First-principles data

Calculations on S incorporated on the N sublattice in a sheet of BN (boron nitride) (1/16 substitution) with LDA (remark: doubtful: it includes the strain energy of another functional's geometry) yield an energy of substitution of 5.12 eV.